Computed values

Crystal & Space group & Functional & Mean atomic volume [Å3/atom] \\
\hline
YMnAl & Imma & DFT (r2SCAN) & 20.1 \\